DFT results

When an N atom (bonded to 2 C and Hf, and to Ti of the surface; N-C 1.46 to 1.47 Å, N-Hf 2.20 Å, N-surface Ti 2.29 Å; one of 2 alike) of intact adsorbed Hf(NMe2)4 on clean (100)-oriented TiN surface (surface concentration Γ = 0.86 nm⁻²) is calculated with r2SCAN+rVV10, the height above the adsorbate-free surface's top heavy atom is 2.3 Å.

We ran r2SCAN+rVV10 on a Cl atom (bonded to Ta; Cl-Ta 2.31 Å; one of 4 alike) of intact adsorbed TaCl5 on α-quartz SiO2(0001) surface at a geminal hydroxyl coverage of 9.7 nm⁻² (surface concentration Γ = 0.70 nm⁻²) and found that its height above the adsorbate-free surface's top heavy atom is 2.5 Å.

When a C atom (bonded to O and 2 C; C-O 1.27 Å, C-C 1.39 to 1.54 Å) of intact adsorbed hexafluoroacetylacetone (enol) on amorphous Al2O3 with 7.2 OH per nm² (coverage 0.90 per nm²) is calculated with r2SCAN+rVV10 (remark: one small patch, and a learned potential made the glass; the surface is metastable, as it has a lower form), the height above the adsorbate-free surface's top heavy atom is 1.3 Å.

When a Xe atom (no bond to the surface) of reacted XeF2 (split into Xe (with no bond to the surface), F (on Si) and HF (with H from the slab, with no bond to the surface)) on Si(111), with one H on each top Si atom (coverage 0.87 per nm²) is calculated with r2SCAN+rVV10 (remark: other products may be lower), the height above the adsorbate-free surface's top heavy atom is 4.2 Å.

When a C atom (in C10H24MoN3; bonded to N and 3 C; C-N 1.49 Å, C-C 1.53 to 1.54 Å) of the adsorbed product of the step O-H* + Mo(NtBu)2(NMe2)2 → O-Mo(NtBu)2(NMe2)* + HNMe2 on OH-terminated m-HfO2(-111) (terminal OH: 2.3 nm⁻², bridging OH: 2.3 nm⁻²) (surface concentration Γ = 0.76 nm⁻²) is calculated with r2SCAN+rVV10 (remark: the product may have lower forms), the height above the adsorbate-free surface's top heavy atom is 1.8 Å.

We ran r2SCAN+rVV10 on a Cl atom (in Cl3Nb; bonded to Nb; Cl-Nb 2.33 Å) of reacted NbCl5 (split into Cl3Nb (on Al and Ru) and 2 × Cl (on Al and Ru)) on clean (110)-oriented RuAl surface (surface concentration Γ = 1.00 nm⁻²) (remark: other products may be lower) and found that its height above the adsorbate-free surface's top heavy atom is 2.8 Å.

We ran r2SCAN+rVV10 on an F atom (in C4F4; bonded to C; F-C 1.30 Å) of reacted hexafluorobutadiene (split into C4F4 (on O and Zr) and 2 × F (on Zr)) on bare monoclinic ZrO2(-111) (coverage 0.75 per nm²) (remark: other products may be lower) and found that its height above the adsorbate-free surface's top heavy atom is 2.4 Å.

When an O atom (bonded to C; O-C 1.14 Å; one of 2 alike) of intact adsorbed Co(CO)3(NO) on bare NiSi(010), in the setting Pnma, whose b is the shortest axis (coverage 0.89 per nm²) is calculated with r2SCAN+rVV10 (remark: the thin slab distorts; the surface is metastable, as it has a lower form; partly dissociated, with a bond stretched by over 18%; a bond of the surface opens), the height above the adsorbate-free surface's top heavy atom is 3.4 Å.

We ran r2SCAN+rVV10 on a Cl atom (bonded to Mo; Cl-Mo 2.23 Å; one of 2 alike) of intact adsorbed MoCl5 on O-covered Mo(110) (0.50 ML, threefold sites, 2×1) (surface concentration Γ = 0.89 nm⁻²) (remark: partly dissociated, with a bond stretched by over 18%; at best metastable, as a reacted form is lower) and found that its height above the adsorbate-free surface's top heavy atom is 3.3 Å.

When an O atom (bonded to C, and to Si of the surface; O-C 1.39 Å, O-surface Si 1.75 Å) of intact adsorbed W(CO)6 on bare CoSi2(111), ending in a Si-Co-Si trilayer (coverage 0.91 per nm²) is calculated with r2SCAN+rVV10 (remark: partly dissociated, with a bond stretched by over 18%; at best metastable, as a reacted form is lower), the height above the adsorbate-free surface's top heavy atom is 1.3 Å.

When an O atom (bonded to C; O-C 1.15 Å) of intact adsorbed W(CO)6 on clean (100)-oriented MgO surface (surface concentration Γ = 0.71 nm⁻²) is calculated with r2SCAN+rVV10, the height above the adsorbate-free surface's top heavy atom is 6.1 Å.

We ran r2SCAN+rVV10 on a Cl atom (in Cl4Ta; bonded to Ta, and to Ti of the surface; Cl-Ta 2.53 Å, Cl-surface Ti 2.90 Å) of reacted TaCl5 (split into Cl4Ta (on Si and Ti) and Cl (on Ti)) on bare C54-TiSi2(001) (coverage 0.64 per nm²) (remark: the thin slab distorts; the surface is metastable, as it has a lower form; other products may be lower) and found that its height above the adsorbate-free surface's top heavy atom is 2.5 Å.

When an N atom (in C8H24N4Ta; bonded to 2 C and Ta; N-C 1.44 to 1.46 Å, N-Ta 2.05 Å) of reacted Ta(NMe2)5 (split into C8H24N4Ta (on Ru) and C2H6N (on Ru)) on clean Ru(0001) (surface concentration Γ = 0.99 nm⁻²) is calculated with r2SCAN+rVV10 (remark: other products may be lower), the height above the adsorbate-free surface's top heavy atom is 3.1 Å.

When a C atom (bonded to O and 2 C, and to Ir of the surface; C-O 1.39 Å, C-C 1.49 to 1.53 Å, C-surface Ir 2.15 Å) of intact adsorbed hexafluoroacetylacetone (enol) on clean Ir(111) (surface concentration Γ = 0.98 nm⁻²) is calculated with r2SCAN+rVV10, the height above the adsorbate-free surface's top heavy atom is 2.0 Å.

We ran r2SCAN+rVV10 on a Cl atom (bonded to Si; Cl-Si 2.08 Å) of intact adsorbed SiCl4 on clean a-InGaZnO4 slab (surface concentration Γ = 0.86 nm⁻²) (remark: one small patch, and a learned potential made the glass; at best metastable, as a reacted form is lower) and found that its height above the adsorbate-free surface's top heavy atom is 1.9 Å.

When a Hf atom (in Cl2H3HfN2; bonded to 2 N and 2 Cl, and to 4 N of the surface) of the adsorbed product of the step N-HfCl3* + N2H4 → N-HfCl2(NHNH2)* + HCl (earlier: HfCl4 binds at N-H and loses Cl as HCl) on (0001)-oriented β-Si3N4 with surface concentrations of 6.0 × 10¹⁴ NH2/cm² and 6.0 × 10¹⁴ NH/cm² (surface concentration Γ = 0.67 nm⁻²) is calculated with r2SCAN+rVV10 (remark: the product may have lower forms), the height above the adsorbate-free surface's top heavy atom is 0.7 Å.

We ran r2SCAN+rVV10 on a Cl atom (in Cl3Si; bonded to Si; Cl-Si 1.98 Å; one of 2 alike) of reacted SiCl4 (split into Cl3Si (on F) and Cl (on Al)) on AlN (0001) face with adsorbed fluorine (F/top-layer Al atomic ratio = 0.75) (surface concentration Γ = 1.00 nm⁻²) (remark: the slab has an unscreened polarization field; other products may be lower) and found that its height above the adsorbate-free surface's top heavy atom is 2.4 Å.

We ran r2SCAN+rVV10 on a Cl atom (in Cl3Hf; bonded to Hf; Cl-Hf 2.34 Å; one of 2 alike) of the adsorbed product of the step HfCl4 → HfCl3* + Cl* on bare InP(110) (coverage 0.68 per nm²) (remark: the product may have lower forms) and found that its height above the adsorbate-free surface's top heavy atom is 1.7 Å.